First-principles data

Calculations on an Al atom occupying a Si lattice site (AlSi) in MnP-type IrSi (Pnma, no. 62) (1-in-16 replacement) with PET-OMat-S (machine-learned potential) yield an energy of substitution of 0.1 eV. With LDA, we obtain for a P atom occupying a Se lattice site (PSe) (site 4 of 6) in Hf₄SSe₆Te (Pm, no. 6) (1-in-12 replacement) (remark: doubtful: it includes the strain energy of another functional's geometry) an energy of substitution of 1.7 eV. Calculations on a Li atom occupying a Pd lattice site (LiPd) in Pt₃Pd₂ (C2/m, no. 12) (1-in-12 replacement) with PBEsol yield an energy of substitution of -1.2 eV. With PBEsol, we obtain for a Ti atom occupying a Zr lattice site (TiZr) in ZrNi₄Zn (F-43m, no. 216) (1-in-4 replacement) an energy of substitution of 0.7 eV. Calculations on Al substituting for Ge in SnGeS4 (I41/a) (1 in 10) with PBE+D3(BJ) yield an energy of substitution of -0.9 eV. With r2SCAN, we obtain for an Al atom occupying a Zn lattice site (AlZn) in HgZnTe₂ (R3m, no. 160) (1-in-7 replacement) an energy of substitution of 1.0 eV. Calculations on a Pt atom occupying a Fe lattice site (PtFe) in B2 CoFe (1-in-16 replacement) with PBEsol yield an energy of substitution of -0.1 eV. With MACE-MPA-0 (machine-learned potential), we obtain for an O atom occupying a N lattice site (ON) in Ti₃CN₂ (P-3m1, no. 164) (1-in-8 replacement) an energy of substitution of -1.8 eV. With r2SCAN, we obtain for a Ta atom occupying a Mo lattice site (TaMo) in WMoO₆ (P4/nmm, no. 129) (1-in-4 replacement) an energy of substitution of -1.5 eV. Calculations on Te substituting for S in AgBiS (Pnma) (1 in 8) with LDA (remark: doubtful: it includes the strain energy of another functional's geometry) yield an energy of substitution of 0.5 eV. Calculations on a Sb atom occupying a Se lattice site (SbSe) in Mo₂SeTe₃ (P3m1, no. 156) (1-in-4 replacement) with LDA (remark: doubtful: it includes the strain energy of another functional's geometry) yield an energy of substitution of 1.5 eV. With r2SCAN, we obtain for a Nb atom occupying a Ti lattice site (NbTi) in pyrochlore La₂Ti₂O₇ (1-in-8 replacement) an energy of substitution of 1.6 eV. Calculations on a Ga atom occupying a Ge lattice site (GaGe) in CaHgGeSe₃ (P-6, no. 174) (1-in-6 replacement) with r2SCAN yield an energy of substitution of -0.9 eV. With PBEsol, we obtain for a Sb atom occupying a Bi lattice site (SbBi) in anti-ThCr2Si2-type La₂BiO₂ (1-in-5 replacement) an energy of substitution of -0.1 eV. With PBEsol, we obtain for a tin-on-rhenium substitution (12-fold site) in rhenium nitride Re3N (Amm2) (biaxial ε_∥ = +3% on (11-20), doping level 1/24) an energy of substitution of 2.4 eV. With PET-OMat-S (machine-learned potential), we obtain for W substituting for Cr in C15 NbCr2 (Fd-3m) (1 in 16) an energy of substitution of 0.3 eV.